DFT results

FeAs2O6 (C2/m, no. 12)
functional: r²SCAN+U
vibrational free energy F_vib at T = 50 K: 82 meV/atom
vibrational free energy F_vib at T = 100 K: 81 meV/atom
vibrational free energy F_vib at T = 200 K: 75 meV/atom
vibrational free energy F_vib at T = 298 K: 63 meV/atom
vibrational free energy F_vib at T = 600 K: -7 meV/atom
vibrational free energy F_vib at T = 1000 K: -152 meV/atom

pyrite-type zinc disulfide
functional: DFT-r2SCAN
vibrational free energy F_vib at T = 50 K: 39 meV/atom
vibrational free energy F_vib at T = 100 K: 36 meV/atom
vibrational free energy F_vib at T = 200 K: 21 meV/atom
vibrational free energy F_vib at T = 298 K: -5 meV/atom
vibrational free energy F_vib at T = 600 K: -126 meV/atom
vibrational free energy F_vib at T = 1000 K: -344 meV/atom

Ag2Ga2SeS3 (C2, no. 5)
functional: DFT-r2SCAN
vibrational free energy F_vib at T = 50 K: 32 meV/atom
vibrational free energy F_vib at T = 100 K: 27 meV/atom
vibrational free energy F_vib at T = 200 K: 5 meV/atom
vibrational free energy F_vib at T = 298 K: -28 meV/atom
vibrational free energy F_vib at T = 600 K: -169 meV/atom
vibrational free energy F_vib at T = 1000 K: -416 meV/atom

ZrSeS (P3m1, no. 156)
functional: r²SCAN+rVV10
vibrational free energy F_vib at T = 50 K: 34 meV/atom
vibrational free energy F_vib at T = 100 K: 30 meV/atom
vibrational free energy F_vib at T = 200 K: 12 meV/atom
vibrational free energy F_vib at T = 298 K: -16 meV/atom
vibrational free energy F_vib at T = 600 K: -145 meV/atom
vibrational free energy F_vib at T = 1000 K: -376 meV/atom

CdZnSe2 (Cm, no. 8)
functional: r²SCAN+rVV10
vibrational free energy F_vib at T = 50 K: 25 meV/atom
vibrational free energy F_vib at T = 100 K: 18 meV/atom
vibrational free energy F_vib at T = 200 K: -6 meV/atom
vibrational free energy F_vib at T = 298 K: -42 meV/atom
vibrational free energy F_vib at T = 600 K: -196 meV/atom
vibrational free energy F_vib at T = 1000 K: -460 meV/atom

SrThP2S8 (P42/mbc, no. 135)
functional: r²SCAN+rVV10
vibrational free energy F_vib at T = 50 K: 46 meV/atom
vibrational free energy F_vib at T = 100 K: 42 meV/atom
vibrational free energy F_vib at T = 200 K: 26 meV/atom
vibrational free energy F_vib at T = 298 K: 1 meV/atom
vibrational free energy F_vib at T = 600 K: -117 meV/atom
vibrational free energy F_vib at T = 1000 K: -330 meV/atom

rubidium metaborate (R-3c, no. 167)
functional: DFT-r2SCAN
vibrational free energy F_vib at T = 50 K: 91 meV/atom
vibrational free energy F_vib at T = 100 K: 87 meV/atom
vibrational free energy F_vib at T = 200 K: 73 meV/atom
vibrational free energy F_vib at T = 298 K: 52 meV/atom
vibrational free energy F_vib at T = 600 K: -44 meV/atom
vibrational free energy F_vib at T = 1000 K: -222 meV/atom

Ce2(CN2)N2 (P-3m1, no. 164)
functional: DFT-r2SCAN
vibrational free energy F_vib at T = 50 K: 81 meV/atom
vibrational free energy F_vib at T = 100 K: 79 meV/atom
vibrational free energy F_vib at T = 200 K: 69 meV/atom
vibrational free energy F_vib at T = 298 K: 51 meV/atom
vibrational free energy F_vib at T = 600 K: -37 meV/atom
vibrational free energy F_vib at T = 1000 K: -207 meV/atom

BiInSe2 (R3m, no. 160)
functional: r²SCAN+rVV10
vibrational free energy F_vib at T = 50 K: 14 meV/atom
vibrational free energy F_vib at T = 100 K: 5 meV/atom
vibrational free energy F_vib at T = 200 K: -28 meV/atom
vibrational free energy F_vib at T = 298 K: -74 meV/atom
vibrational free energy F_vib at T = 600 K: -258 meV/atom
vibrational free energy F_vib at T = 1000 K: -562 meV/atom

Ti5Sn3 (P63/mcm, no. 193)
functional: DFT-r2SCAN
vibrational free energy F_vib at T = 50 K: 34 meV/atom
vibrational free energy F_vib at T = 100 K: 30 meV/atom
vibrational free energy F_vib at T = 200 K: 13 meV/atom
vibrational free energy F_vib at T = 298 K: -14 meV/atom
vibrational free energy F_vib at T = 600 K: -142 meV/atom
vibrational free energy F_vib at T = 1000 K: -370 meV/atom

YbCdSn (P-62m)
functional: DFT-r2SCAN
vibrational free energy F_vib at T = 50 K: 15 meV/atom
vibrational free energy F_vib at T = 100 K: 7 meV/atom
vibrational free energy F_vib at T = 200 K: -25 meV/atom
vibrational free energy F_vib at T = 298 K: -69 meV/atom
vibrational free energy F_vib at T = 600 K: -249 meV/atom
vibrational free energy F_vib at T = 1000 K: -548 meV/atom

Ni2GeO4 (Fd-3m)
functional: r²SCAN+U
vibrational free energy F_vib at T = 50 K: 72 meV/atom
vibrational free energy F_vib at T = 100 K: 71 meV/atom
vibrational free energy F_vib at T = 200 K: 64 meV/atom
vibrational free energy F_vib at T = 298 K: 51 meV/atom
vibrational free energy F_vib at T = 600 K: -26 meV/atom
vibrational free energy F_vib at T = 1000 K: -182 meV/atom